{"compound": "KAgPO₄", "space_group": "C2/c, monoclinic", "method": "r2SCAN meta-GGA", "calculated density [g/cm^3]": 4.02, "decomposition energy ΔEd (compound minus competing phases) [meV per atom]": 69, "cohesive energy per atom [eV/atom]": 4.39}
{"compound": "LiCoVO₄", "space_group": "Imma, orthorhombic", "method": "r2SCAN+U", "calculated density [g/cm^3]": 4.27, "decomposition energy ΔEd (compound minus competing phases) [meV per atom]": 0, "observed": "LiCoVO4 (spinel, Fd-3m): density 4.24 g/cm³ (powder, X-ray density, X-ray diffraction)"}
{"compound": "Sr2CrMoO6", "space_group": "I4/mmm", "method": "r2SCAN meta-GGA", "calculated density [g/cm^3]": 5.82, "decomposition energy ΔEd (compound minus competing phases) [meV per atom]": 7, "cohesive energy per atom [eV/atom]": 5.74, "total DOS at the Fermi energy [per eV per atom]": 0.20}
{"compound": "ZnBe₃O₄", "space_group": "P6₃mc, hexagonal", "method": "r2SCAN meta-GGA", "calculated density [g/cm^3]": 4.07, "cohesive energy per atom [eV/atom]": 5.60}
{"compound": "YTl", "space_group": "P4/mmm, tetragonal", "system": "no spin", "method": "r2SCAN meta-GGA", "calculated density [g/cm^3]": 9.06, "cohesive energy per atom [eV/atom]": 3.56, "total DOS at the Fermi energy [per eV per atom]": 0.691}
{"compound": "Cs3K2NaTe3", "space_group": "Amm2", "method": "DFT (PBE)", "calculated density [g/cm^3]": 3.61, "decomposition energy ΔEd (compound minus competing phases) [meV per atom]": 28, "cohesive energy per atom [eV/atom]": 2.37}
{"compound": "monoclinic V₂O₃", "method": "r2SCAN+U", "calculated density [g/cm^3]": 4.90, "observed": "V2O3 (R-3c): density 4.87 g/cm³ (293 K)"}
{"compound": "Rb2O2", "space_group": "P63/mmc", "method": "r2SCAN meta-GGA", "calculated density [g/cm^3]": 4.08, "decomposition energy ΔEd (compound minus competing phases) [meV per atom]": 67, "cohesive energy per atom [eV/atom]": 2.85, "observed": "Rb2O2 (orthorhombic, Immm): density 3.65 g/cm³"}
{"compound": "ThHfPt₂", "space_group": "Pnma, orthorhombic", "system": "no spin", "method": "r2SCAN meta-GGA", "calculated density [g/cm^3]": 15.48, "total DOS at the Fermi energy [per eV per atom]": 0.63}
{"compound": "SrMgF₄", "space_group": "Cmc2₁, orthorhombic", "method": "r2SCAN meta-GGA", "calculated density [g/cm^3]": 3.92, "decomposition energy ΔEd (compound minus competing phases) [meV per atom]": 18, "cohesive energy per atom [eV/atom]": 5.19, "observed": "SrMgF4 (Cmcm): density 3.9 g/cm³ (X-ray density, X-ray powder diffraction)"}
{"compound": "Li₅CuS₃", "space_group": "P3m1, trigonal", "method": "r2SCAN meta-GGA", "calculated density [g/cm^3]": 2.41, "decomposition energy ΔEd (compound minus competing phases) [meV per atom]": 13, "cohesive energy per atom [eV/atom]": 3.57}
{"compound": "RbY2CuS6", "space_group": "C2/m", "method": "r2SCAN+rVV10", "calculated density [g/cm^3]": 3.75, "decomposition energy ΔEd (compound minus competing phases) [meV per atom]": 30, "cohesive energy per atom [eV/atom]": 4.73}
{"compound": "PbCdF₄", "space_group": "I4₁/amd, tetragonal", "method": "r2SCAN meta-GGA", "calculated density [g/cm^3]": 7.29, "decomposition energy ΔEd (compound minus competing phases) [meV per atom]": 19, "cohesive energy per atom [eV/atom]": 3.74}
{"compound": "Rb₂KAlAs₂", "space_group": "Ibam, orthorhombic", "method": "r2SCAN+rVV10", "calculated density [g/cm^3]": 3.35, "cohesive energy per atom [eV/atom]": 2.74}
{"compound": "NaPrMn₂O₆", "space_group": "Imm2, orthorhombic", "method": "r2SCAN meta-GGA", "calculated density [g/cm^3]": 5.89, "decomposition energy ΔEd (compound minus competing phases) [meV per atom]": 6}
{"compound": "Pt₄Sn₆As₃Te₃", "space_group": "R3, rhombohedral", "method": "r2SCAN meta-GGA", "calculated density [g/cm^3]": 8.73, "decomposition energy ΔEd (compound minus competing phases) [meV per atom]": 52, "cohesive energy per atom [eV/atom]": 4.02, "total DOS at the Fermi energy [per eV per atom]": 0.24}